- MgCdZn2O4 (Cm, no. 8), -1% biaxial strain parallel to (001): PBE longest Cd bond length in the first coordination shell 2.200 Å, strain component in the direction normal to (001) 1.109 %
- Cd2Al3GaS8 (C2, no. 5), +1.5% biaxial strain parallel to (010): r2SCAN longest Cd bond length in the first coordination shell 2.564 Å, strain component in the direction normal to (010) -1.913 %
- CdZn3O4 (Pm), +3% biaxial strain in the (001) plane: PBE longest Cd bond length in the first coordination shell 2.247 Å, strain component in the direction normal to (001) -3.253 %
- Mg2NiCd2Zn (F222, no. 22): r2SCAN longest Cd bond length in the first coordination shell 3.502 Å
- ordered Cd0.75Hg0.25Te (Pm, no. 6), uniaxial strain ∥ [010]: +3%: PBE longest Cd bond length in the first coordination shell 2.881 Å, mean strain normal to the load axis -1.004 %
- Cd3Ga2SnO8 (Cm, no. 8), -1.2% biaxial strain parallel to (001): LDA longest Cd bond length in the first coordination shell 2.656 Å, strain component in the direction normal to (001) 1.599 %
- PbCdSn2S4 (C2/m, no. 12), -2.25% biaxial strain parallel to (100): PBEsol longest Cd bond length in the first coordination shell 2.774 Å, strain component in the direction normal to (100) 2.672 %
- MgCdZn2S4 (Amm2, no. 38), +1.2% biaxial strain parallel to (010): r2SCAN longest Cd bond length in the first coordination shell 2.527 Å, strain component in the direction normal to (010) -0.974 %
- Mg2Cd2ZnHgTe6 (C2, no. 5), +0.5% biaxial strain parallel to (100): r2SCAN longest Cd bond length in the first coordination shell 2.841 Å, strain component in the direction normal to (100) -0.653 %
- CdHg2Te3 (Imm2), -2.4% biaxial strain in the (001) plane: PBEsol longest Cd bond length in the first coordination shell 2.803 Å, strain component in the direction normal to (001) 3.296 %
- Cd6Se5Te (Cm), +2.25% biaxial strain in the (010) plane: r2SCAN longest Cd bond length in the first coordination shell 2.846 Å, strain component in the direction normal to (010) -2.291 %
- CdZnPt2F12 (P-1, no. 2): PBE longest Cd bond length in the first coordination shell 2.264 Å
- Cd4HfSnO8 (P2/m, no. 10), pressure: 5 GPa: r2SCAN longest Cd bond length in the first coordination shell 2.512 Å, volume change -3.016 %
- ordered Cd0.75Zn0.25S (Cm, no. 8), uniaxial strain ∥ [100]: -1.2%: r2SCAN longest Cd bond length in the first coordination shell 2.571 Å, mean strain normal to the load axis 0.433 %
- CdSbSnBr (Pmmn, no. 59): PBEsol longest Cd bond length in the first coordination shell 2.990 Å
- Mg2Cd2SeTe3 (Amm2), -1% uniaxial strain along [001]: PBE longest Cd bond length in the first coordination shell 2.858 Å, mean strain normal to the load axis 0.394 %
- cadmium monoantimonide (Pbca, no. 61), +0.75% biaxial strain parallel to (001): LDA longest Cd bond length in the first coordination shell 3.058 Å, strain component in the direction normal to (001) -0.653 %
- CdSn3O4 (Pmm2), at 1.5 GPa: r2SCAN+D3(BJ) longest Cd bond length in the first coordination shell 2.334 Å, volume change -3.276 %
- CdAs (Pbca, no. 61): PBEsol longest Cd bond length in the first coordination shell 3.058 Å
- Au10CdSn (C2, no. 5), -0.75% biaxial strain parallel to (001): PBEsol longest Cd bond length in the first coordination shell 2.937 Å, strain component in the direction normal to (001) 1.083 %
- CdZnSSe (Pmc21, no. 26), uniaxial strain ∥ [010]: +1.2%: PBEsol longest Cd bond length in the first coordination shell 2.613 Å, mean strain normal to the load axis -0.406 %
- ordered Cd0.375Zn0.625 (Pmm2, no. 25), pressure: 6 GPa: PBEsol longest Cd bond length in the first coordination shell 2.909 Å, volume change -6.599 %
- PbCd3Se4 (Cm, no. 8), +1.2% biaxial strain parallel to (100): LDA longest Cd bond length in the first coordination shell 2.802 Å, strain component in the direction normal to (100) -0.979 %
- MgCd2Se3 (P21, no. 4), uniaxial strain ∥ [010]: -1%: r2SCAN longest Cd bond length in the first coordination shell 2.661 Å, mean strain normal to the load axis 0.351 %
- CdPTe3 (C2/m, no. 12), +3.6% biaxial strain parallel to (001): PBE+D3(BJ) longest Cd bond length in the first coordination shell 3.083 Å, strain component in the direction normal to (001) -1.990 %
- CdSn2O5 (Cmcm, no. 63), -4.5% biaxial strain parallel to (001): PBE longest Cd bond length in the first coordination shell 2.546 Å, strain component in the direction normal to (001) 4.580 %
- Mg2CdO3 (Immm, no. 71), -3% biaxial strain parallel to (001): PBEsol longest Cd bond length in the first coordination shell 2.326 Å, strain component in the direction normal to (001) 2.175 %
- CdZrNi2In (Cmmm, no. 65), uniaxial strain ∥ [001]: +1%: PBEsol longest Cd bond length in the first coordination shell 2.730 Å
- CdMnO2 (C2/m, no. 12), uniaxial strain ∥ [100]: +1.6%: PBE longest Cd bond length in the first coordination shell 2.412 Å, mean strain normal to the load axis -0.530 %
- CdSn2GeO4 (Cm, no. 8), pressure: 3 GPa: rev-vdW-DF2 longest Cd bond length in the first coordination shell 2.452 Å, volume change -5.390 %
- H2CdGeO4 (Pm, no. 6): PBEsol longest Cd bond length in the first coordination shell 2.797 Å
- Ni3Cd3Te4 (Pm, no. 6), -2.4% biaxial strain parallel to (010): PBEsol longest Cd bond length in the first coordination shell 3.514 Å, strain component in the direction normal to (010) 1.877 %